formula, system, theory, remark, result
α-cristobalite SiO2(101) with 4.9 single silanols per nm², "etch step (*O)3Si(CH3) + HF(g) → (*O)3SiF + CH4(g) (HF replacing CH3), 1.63 nm² cell", HSE06-D3(BJ)//r2SCAN+rVV10, -, "computed band gap of the thin slab before the reaction step, including surface states 7.56 eV; energy of the highest occupied state of the initial slab, referenced to vacuum -8.83 eV; E_LUMO (slab, before reaction, vs. vacuum) -1.27 eV; computed transition-state bandgap of the thin slab with surface states 7.54 eV; computed E_LUMO − E_HOMO of the reacted thin slab (surface states counted, any gas product removed) 7.67 eV; highest occupied orbital energy ε_HOMO of the slab relative to E_vac (post-step, any volatile product removed) -9.10 eV"
"metal–ferroelectric–metal stack (P4mm PbTiO₃ (001) film, IrAl (001) electrodes with Ir termination, short-circuited)", "16 cation planes thick, ending in TiO2 below and PbO above, CsCl-type IrAl strained to fit the film, abrupt single-domain model, polarized toward the top interface", PBEsol with a finer k-mesh on r2SCAN+rVV10 geometries, the same calculation in HSE06 missed its lab check; the electrode is strained by up to 8.3%, conduction-band offset from the electrode Fermi level (P away from the interface) 0.68 eV; electron barrier height for polarization directed toward the interface 0.65 eV; hole SBH at the interface on the tail side of the polarization vector 1.02 eV; p-type Schottky barrier with polarisation pointing towards the interface 1.05 eV
c-elemental silicon, "point defect Bᵢ, charge 0, spin 1/2, about Cs symmetry, nucleus: Si with 1 B at 1.98 Å and 3 Si at 2.36 to 2.52 Å, part of the defect, 1.98 Å from the atom with the most spin", DFT-HSE06, this charge is never the stable one; the isotropic part lacks core polarization, ²⁹Si a_iso -29.3 MHz; anisotropic ²⁹Si hyperfine constant b (A∥ = a + 2b) -11.8 MHz
gaseous Ir(EtCp)(CO)⁻, "doublet, anion of: carbonyl(ethylcyclopentadienyl)iridium", ωB97X-D3(BJ), -, Ir Hirshfeld charge -0.14 e; Hirshfeld charge of the ethylcyclopentadienyl group -0.48 e; Hirshfeld fragment charge of CO -0.39 e; Hirshfeld spin population on the Ir atom 0.69; Hirshfeld spin population on the ethylcyclopentadienyl ligand 0.15; unpaired spin population on the carbon monoxide ligand from Hirshfeld analysis 0.15
bare W(110), "reaction C6H13S* → C6H13* + S* at a full inhibitor layer of hexanethiol (bound by HexSH → C6H13S* + ½ H2; 6.1 per nm²), 1.48 nm² cell", rev-vdW-DF2//r2SCAN+rVV10, r2SCAN+rVV10 missed its lab check on layers' densities and losses; the reference surface relaxed to a lower form, barrier height 0.47 eV
zincite (zinc monoxide), "point defect As_{Zn}, defects of charge +1, no scattering by free electrons or holes, mean over crystal directions", HSE06 (partly with r2SCAN force constants) + T-matrix and Boltzmann transport, the same calculation in r2SCAN missed its lab check on dopants that give free carriers; the defect's scattering is probably a little low, number density of defects degrading the 300 K lattice thermal conductivity by 10% 6.2e+18 per cm³; number density of defects degrading the 300 K lattice thermal conductivity by 50% 8.8e+19 per cm³
"4H-SiC(0001), with one OH on each top Si atom, after replacing 12.2 OH per nm² by F", "reaction OH(surface) + HF(g) → F(surface) + H2O(g), 0.98 nm² cell", rev-vdW-DF2//r2SCAN+rVV10, "r2SCAN+rVV10 missed its lab check on metals; a rebuilt layer, which a real surface needn't reach; on the hexagonally stacked one of this polytype's two terraces; the starting surface has a lower form", "mean differential reaction energy over the range from zero to this coverage -0.21 eV; avg. reaction energy, initial coverage 9.2 nm⁻², final coverage as stated -0.17 eV"
amorphous InGaZnO₄ with a low mass density of 5.24 g cm⁻³, "O atom (bonded to 1 In and 2 Ga at 1.84 to 2.14 Å), pristine, quenched model 7", DFT-r2SCAN, such values missed their lab check; a learned potential made the glass, oxygen-17 quadrupolar coupling C_Q 5.22 MHz; quadrupolar asymmetry 0.61
a-Ga-Zn-O (Ga:Zn = 2:1) containing an O_i defect, "at a site where it rests at charge 0 as a peroxide ion, with O bonded to Ga at 1.89 Å, Ga at 2.00 Å, Zn at 2.45 Å, and O bonded to Zn at 1.97 Å, Ga at 2.07 Å", DD-PBE0, "a learned potential made the glass; not checked against measurements, and a related check on crystals missed; a single hole may be bound too weakly; one site in one model", effective correlation energy U -1.09 eV
β-Si₃N₄(0001) terminated with 6.0 NH₂/nm² and 6.0 NH/nm², "etch step (*N)SiF3 + HF(g) + HF(g) → *NH + HF(g) + SiF4(g) (HF breaking the last Si-N back bond, with a second HF as the proton's relay; once the site has reacted with 2 HF; the site also has a dative bond), surface area of 1.50 nm² per cell", r2SCAN+rVV10, the reference surface relaxed to a lower form, equilibrium length of the newly formed N-H bond in the optimized product structure 1.01 Å
V_O in an amorphous-HfO₂ stack between TaN(001) electrodes, "amorphous HfO₂ region, 5.7 Å away from the last atomic plane of the electrode at interface 1, bonded to 4×Hf, 8.0×10¹³ cm⁻²", DFT-HSE06, one site in one model; not checked against measurements, "ΔE_f at the gate-electrode Fermi level, O₂ molecules as reference 5.92 eV; energy cost of moving oxygen from this site to an interstitial site deep in the electrode (negative when favourable) 5.39 eV; energy change on transferring O from this site to a pre-existing N vacancy in the gate metal (negative if favorable) 4.39 eV; ΔE_seg of O from this site to the nearer interface (negative = favourable) 0.88 eV"
SiH₂/Pt(111), -, r2SCAN+rVV10//rev-vdW-DF2, the same calculation in rev-vdW-DF2 missed its lab check, reaction energy of formation from gaseous SiH₄ and gaseous H₂ -2.07 eV